Calculated properties

According to HSE12, the (11-20) surface of CaZnGe [P63/mmc] (8.5 Å film) has a calculated E_gap of 0.8 eV. At the HSE06 level, the Ti4TaRu (010) surface [C2/m] (11.1 Å film) shows a calculated E_gap of 0.0 eV. According to HSE06, Ta2Ru [I4/mmm] has a calculated E_gap of 0.0 eV. According to HSE06, LaScTiIr2 [I-4m2] has a calculated E_gap of 0.0 eV. At the MS-B86bl level, BaIn6AlGa [P4mm] shows a calculated E_gap of 0.0 eV. According to HSE06, Sn4Cd4S4TeSe3 [Fmm2] has a calculated E_gap of 0.6 eV. At the HSE12s level, Au2Ag7 [P-62m] shows a calculated E_gap of 0.0 eV. At the vdW-DF3-opt2 level, the Y2RuNi (110) surface [Fm-3m] (9.5 Å film) shows a calculated E_gap of 0.0 eV. At the r²SCAN level, the (0001) surface of K2Na2HgAs2 [R-3m] (9.4 Å film) shows a calculated E_gap of 1.0 eV. At the HSE06 level, Ba6MoW3O18 [R3] shows a calculated E_gap of 4.7 eV. According to WC, the La5Pt2 (001) surface [C2/c] (10.8 Å film) has a calculated E_gap of 0.0 eV. At the HSE06 level, Ra2NaAg3Si2S8 [P2] shows a calculated E_gap of 2.5 eV. According to HSE06, the La2GaTe (11-20) surface [R-3m] (4.3 Å film) has a calculated E_gap of 0.0 eV. According to OFR2, Mg2GeO4 [Pnma] has a calculated E_gap of 3.7 eV. As measured, Mg2GeO4 (spinel, Fd-3m) has an optical gap of 5.1 eV (film, spectroscopic ellipsometry). At the LDA level, Fe4Ir4Mn4AlGa3 [P-43m] shows a calculated E_gap of 0.0 eV. According to PBEsol, BaAg2InSe4 [I-42m] has a calculated E_gap of 0.0 eV.